## an adlayer of NO on Si-terminated CoSi2(111), 1.12 nm² cell
optB88-vdW//rev-vdW-DF2 results
remark: not checked against measurements; the surface itself rearranges; lies above a mixture of thinner and denser layers in rev-vdW-DF2
adsorption energy per adsorbate averaged over the adlayer, 3.6 per square nanometre, negative if bound: -1.95 eV
adsorption energy per adsorbate averaged over the adlayer, 5.4 per square nanometre, negative if bound: -1.96 eV

## surface-bound C6H6 on the (110) facet of molybdenum, 1.75 nm² cell
r²SCAN+rVV10//rev-vdW-DF2 results
remark: not checked against measurements
adsorption energy per adsorbate averaged over the adlayer, 0.6 per square nanometre, negative if bound: -2.87 eV
adsorption energy per adsorbate averaged over the adlayer, 1.1 per square nanometre, negative if bound: -2.83 eV
adsorption energy per adsorbate averaged over the adlayer, 1.7 per square nanometre, negative if bound: -2.77 eV
adsorption energy per adsorbate averaged over the adlayer, 2.3 per square nanometre, negative if bound: -2.71 eV
adsorption energy per adsorbate averaged over the adlayer, 2.9 per square nanometre, negative if bound: -2.19 eV

## 1,5-cyclooctadiene (cod) adlayer on Cu(111), 0.9 nm² cell, cod: 1,5-cyclooctadiene
rev-vdW-DF2 results
remark: not checked against measurements; at best metastable in rev-vdW-DF2
adsorption energy per adsorbate averaged over the adlayer, 3.3 per square nanometre, negative if bound: -0.55 eV

## an adlayer of C6H6 on Si-terminated Mo3Si(110), 2.03 nm² cell
rev-vdW-DF2 results
remark: not checked against measurements
adsorption energy per adsorbate averaged over the adlayer, 0.5 per square nanometre, negative if bound: -0.52 eV
adsorption energy per adsorbate averaged over the adlayer, 1.0 per square nanometre, negative if bound: -0.54 eV
adsorption energy per adsorbate averaged over the adlayer, 1.5 per square nanometre, negative if bound: -0.53 eV
adsorption energy per adsorbate averaged over the adlayer, 2.0 per square nanometre, negative if bound: -0.54 eV
adsorption energy per adsorbate averaged over the adlayer, 2.5 per square nanometre, negative if bound: -0.53 eV
adsorption energy per adsorbate averaged over the adlayer, 3.0 per square nanometre, negative if bound: -0.53 eV

## layer of CO adsorbed on the silicon/titanium-terminated (131) face of TiSi2 in the C54 structure (indexed with a < b < c), 1.11 nm² cell
rev-vdW-DF2 results
remark: not checked against measurements
adsorption energy per adsorbate averaged over the adlayer, 12.7 per square nanometre, negative if bound: -1.01 eV

## C2H4 adlayer on Si-terminated RhSi(011), MnP structure type, axes chosen so that b < a < c, 1.58 nm² cell
optB88-vdW//rev-vdW-DF2 results
remark: not checked against measurements; a forced packing, past saturation
adsorption energy per adsorbate averaged over the adlayer, 6.3 per square nanometre, negative if bound: -0.66 eV
adsorption energy per adsorbate averaged over the adlayer, 7.6 per square nanometre, negative if bound: 0.31 eV

## an adlayer of AlF on Ir(211), 1.09 nm² cell
rev-vdW-DF2 results
remark: not checked against measurements; lies above a mixture of thinner and denser layers in rev-vdW-DF2
adsorption energy per adsorbate averaged over the adlayer, 3.7 per square nanometre, negative if bound: -4.04 eV
adsorption energy per adsorbate averaged over the adlayer, 7.3 per square nanometre, negative if bound: -3.99 eV
adsorption energy per adsorbate averaged over the adlayer, 9.1 per square nanometre, negative if bound: -3.88 eV

## an adlayer of CO on Co(0001), 0.85 nm² cell
optB88-vdW//rev-vdW-DF2 results
remark: not checked against measurements; the surface itself rearranges; a forced packing, past saturation
adsorption energy per adsorbate averaged over the adlayer, 16.5 per square nanometre, negative if bound: -1.01 eV

## adsorbed NH3 layer on the Si-terminated (210) surface of TiSi (lattice constants b < c < a), 0.97 nm² cell
r²SCAN+rVV10//rev-vdW-DF2 results
remark: not checked against measurements
adsorption energy per adsorbate averaged over the adlayer, 1.0 per square nanometre, negative if bound: -1.30 eV
adsorption energy per adsorbate averaged over the adlayer, 2.1 per square nanometre, negative if bound: -1.21 eV
adsorption energy per adsorbate averaged over the adlayer, 3.1 per square nanometre, negative if bound: -1.14 eV
adsorption energy per adsorbate averaged over the adlayer, 4.1 per square nanometre, negative if bound: -1.08 eV
adsorption energy per adsorbate averaged over the adlayer, 5.1 per square nanometre, negative if bound: -0.89 eV
adsorption energy per adsorbate averaged over the adlayer, 6.2 per square nanometre, negative if bound: -0.76 eV

## surface-bound PF3 on the (111) facet of rhodium, 1.01 nm² cell
r²SCAN+rVV10//rev-vdW-DF2 results
remark: a forced packing, past saturation; the slab's lower magnetic state isn't used
adsorption energy per adsorbate averaged over the adlayer, 7.0 per square nanometre, negative if bound: -1.67 eV

## surface-bound NO on the (111) facet of nickel, 0.85 nm² cell
r²SCAN+rVV10//rev-vdW-DF2 results
remark: not checked against measurements; a forced packing, past saturation; its magnetic state may differ from rev-vdW-DF2's
adsorption energy per adsorbate averaged over the adlayer, 16.5 per square nanometre, negative if bound: -1.85 eV

## CO adlayer on Al-terminated Al3Ta(110), 1.4 nm² cell
r²SCAN+rVV10//rev-vdW-DF2 results
remark: not checked against measurements
adsorption energy per adsorbate averaged over the adlayer, 12.9 per square nanometre, negative if bound: -0.72 eV

## CO overlayer on θ-CuAl2(001) with Al termination, 1.46 nm² cell
optB88-vdW//rev-vdW-DF2 results
remark: not checked against measurements
adsorption energy per adsorbate averaged over the adlayer, 0.7 per square nanometre, negative if bound: -0.87 eV

## N(CH3)3 adlayer on Al-terminated Ni2Al3(10-11), 1.21 nm² cell
RPBE//rev-vdW-DF2 results
remark: not checked against measurements
adsorption energy per adsorbate averaged over the adlayer, 0.8 per square nanometre, negative if bound: -0.29 eV
adsorption energy per adsorbate averaged over the adlayer, 1.7 per square nanometre, negative if bound: -0.20 eV
adsorption energy per adsorbate averaged over the adlayer, 2.5 per square nanometre, negative if bound: -0.06 eV

## an adlayer of NH3 on Al/Co-terminated CoAl(110), 0.91 nm² cell
optB88-vdW//rev-vdW-DF2 results
remark: not checked against measurements; a forced packing, past saturation
adsorption energy per adsorbate averaged over the adlayer, 7.7 per square nanometre, negative if bound: -0.39 eV
adsorption energy per adsorbate averaged over the adlayer, 8.8 per square nanometre, negative if bound: -0.29 eV

## adlayer of C6H6 on Al-terminated γ-TiAl(110), 1.83 nm² cell
rev-vdW-DF2 results
remark: not checked against measurements
adsorption energy per adsorbate averaged over the adlayer, 0.5 per square nanometre, negative if bound: -0.49 eV
adsorption energy per adsorbate averaged over the adlayer, 1.1 per square nanometre, negative if bound: -0.49 eV
adsorption energy per adsorbate averaged over the adlayer, 1.6 per square nanometre, negative if bound: -0.49 eV
adsorption energy per adsorbate averaged over the adlayer, 2.2 per square nanometre, negative if bound: -0.49 eV
adsorption energy per adsorbate averaged over the adlayer, 2.7 per square nanometre, negative if bound: -0.47 eV